DFT-r2SCAN predicts that GdGaWO6 (P2_1, #4) has a formation energy from the elements of -2.70 eV/atom.